{"formula": "tetragonal Ba2ZrPbO6", "sg": "P4/mmm", "case": "uniaxial strain ε = +2% along [110]", "xc": "HSE06@PBE", "calculated Eg^dir [eV]": 2.147}
{"formula": "ferroelectric orthorhombic hafnium(IV) oxide", "xc": "DFT-PBEsol", "calculated Eg^dir [eV]": 4.557, "measured": "HfO2 (phase not stated): smallest direct gap = 5.9 eV"}